Calculated properties

r2SCAN+rVV10 predicts that SrF₂(111) on a SrMg₂Sb₂(0001) substrate has a work of separation of 0.624 J/m², a shortest distance across of 1.98 Å and an interface dipole of -0.580 eV.
r2SCAN+rVV10 gives W(110)/Ta₂C(011̄2) a work of separation of 4.34 J/m², a work of adhesion (at most twice the metal's surface energy) of 4.34 J/m², a contact angle of 83.7 degrees and a spacing of 2.07 Å.
r2SCAN+rVV10 gives TiW(100) [bcc (100)] on an Ag₂BaSnS₄(001) substrate (remark: this method failed a lab check: work of separation) a work of separation of 2.96 J/m².
r2SCAN+rVV10 gives Ti(101̄1) on a ScF₃(110) substrate (remark: this method failed a lab check: work of separation) a work of separation of 1.42 J/m².